| crystal | system | method | remark | result |
|---|---|---|---|---|
| low-density a-InGaZnO$_{4}$ (ρ = 4.75 g/cm³) | O atom (neighbours Ga at 1.85 Å (which has 4 O), Zn at 1.99 Å (4 O), In at 2.07 Å (5 O)), defect-free, quenched sample 4, 1 eV broadening, energy scale calibrated to ZnO's measured peak | r2SCAN with half a core hole | not checked against measurements; a learned potential made the glass | peak cross-section of the O K-edge absorption (1st of 3 peaks) 0.90 Mb; peak cross-section of the O K-edge absorption (2nd of 3 peaks) 0.80 Mb; peak cross-section of the O K-edge absorption (3rd of 3 peaks) 0.96 Mb |
| amorphous indium gallium zinc oxide with an atomic ratio of In:Ga:Zn = 4:2:3 | O atom (neighbours Zn at 1.95 Å (which has 5 O), In at 2.04 Å (5 O), In at 2.12 Å (6 O); 2.78 Å from the defect) at an O vacancy (charge 0; the missing O was bonded to 4 In; nearest metals In at 2.2 Å, In at 2.2 Å, In at 2.4 Å, In at 2.4 Å and In at 3.1 Å), 1 eV broadening, energy scale calibrated to ZnO's measured peak | LAK with a full core hole on r2SCAN geometries | not checked against measurements; a learned potential made the glass | peak cross-section of the O K-edge absorption (1st of 4 peaks) 0.83 Mb; peak cross-section of the O K-edge absorption (2nd of 4 peaks) 0.71 Mb; peak cross-section of the O K-edge absorption (3rd of 4 peaks) 0.72 Mb; peak cross-section of the O K-edge absorption (4th of 4 peaks) 0.49 Mb |